DFT results

A-lanthanum sesquioxide, complex of a nitrogen dopant on an oxygen site and a nitrogen dopant on an oxygen site, charge +2, spin 1, on the O site with 6 La at a mean 2.73 Å and the O site with 4 La at a mean 2.39 Å, about Cs symmetry, nucleus: La with 5 O at 2.28 to 2.66 Å and 2 N at 2.47 to 3.04 Å, 3.04 Å from the atom with the most spin, mean of 2 alike by hybrid DFT (HSE06) (remark: the isotropic part lacks core polarization) -> isotropic ¹³⁹La hyperfine coupling a 34.4 MHz, axial ¹³⁹La hyperfine coupling b (A∥ = a + 2b) 7.86 MHz